Computed values

formula, space group, case, method, remark, result
hafnon (HfSiO4), -, "silicon antisite on the hafnium site, charge state -1, C1 symmetry", r2SCAN, -, mean Si–O distance (defect Si to 3 O neighbours) 1.750 angstrom; net integrated spin magnetization 1 μ_B
ZrHfO4, Pc, "silicon-on-hafnium substitution, orthorhombic (polar), alternately stacked (001) planes of Hf and Zr, defect charge 0, C1 point symmetry", HSE06 at r2SCAN's lattice, the structure may be metastable in r2SCAN, mean Si–O distance (defect Si to 3 O neighbours) 1.625 angstrom
monoclinic HfO2, P21/c, "nitrogen-silicon pair (N_i–Si_Hf), C1-symmetric defect at the 4-fold O site, q = -1", RPBE at r2SCAN's lattice, -, mean Si–O distance (defect Si to 3 O neighbours) 1.679 angstrom; bond length r(N–O) in the defect centre 1.452 angstrom